At the r2SCAN+U level, Ca2FeOsO6 (P21/c) shows an energy above competing phases of 26 meV/atom.
According to DFT (r2SCAN), orthorhombic Cu3As (copper arsenide) (Pmmn, no. 59) has an energy above competing phases of 61 meV/atom and a states at Fermi level of 0.19 per eV per atom.
According to DFT (r2SCAN), tetragonal Fe2NiPd intermetallic (P4/mmm, no. 123) has an energy above competing phases of 29 meV/atom and a states at Fermi level of 0.61 per eV per atom.
According to DFT (r2SCAN), orthorhombic AlNbO3 (aluminum niobium oxide) (Pca21, no. 29) has an energy above competing phases of 38 meV/atom.
According to r2SCAN+rVV10, monoclinic Sb2O2ClF (Pc, no. 7) has an energy above competing phases of 22 meV/atom.
According to DFT (r2SCAN), orthorhombic Ac2Po3S2 (Cmcm, no. 63) (remark: with spin-orbit coupling) has an energy above competing phases of 78 meV/atom.
According to hybrid DFT (HSE06), tetragonal Pt2TeSe (P42212, no. 94) (remark: with spin-orbit coupling) has an energy above competing phases of 71 meV/atom.